Simulation summary

CsF<sub>5</sub>MnRb (space group Pmmm, No. 47) by r2SCAN → mean atomic volume 20.1 Å^3/atom
OCl2 (space group I41/amd) by HSEsol → calculated VBM–CBM gap 3.11 eV
In<sub>2</sub>O (space group Imma, No. 74) by N12 → DOS near E<sub>F</sub> (about ±0.2 eV) 0.301 states/eV per atom
monoclinic Sn2FeTi5O (space group #8) by PBEsol → ΔE<sub>f</sub> -0.83 eV/atom
SeSi (space group P6<sub>3</sub>mc, No. 186) by BEEF-vdW → energy relative to the Cmc21 phase 565.9 meV per atom
RbCaSbBr6 (space group P312) by HSE06 → mean atomic volume 40.4 Å^3/atom
B<sub>6</sub>Co<sub>21</sub>Mn<sub>2</sub> (space group Fm-3m, No. 225), +1.5% biaxial strain parallel to (001), zero out-of-plane strain by PBEsol → magnetic moment 0.91 μB per atom
Ne (space group P6<sub>3</sub>/mmc, No. 194) by SCAN → calculated VBM–CBM gap 13.25 eV [experimental value: Ne (solid, Fm-3m): band gap = 21.4 eV (single crystal)]